[PBEsol ΔSCF on r²SCAN+rVV10 geometries] amorphous SiO2 with 4.1 Si-CH3 groups/nm², C atom (bonded to 2 H, C and Al; one of 3 alike) of intact adsorbed AlEt3, coverage 0.69 per nm² (remark: not checked against measurements; one small patch, and a learned potential made the glass; at best metastable, as a reacted form is lower): binding-energy shift ΔEB of the C 1s level relative to C with 2 H, C and Al as neighbors in gaseous Et3Al = -1.75 eV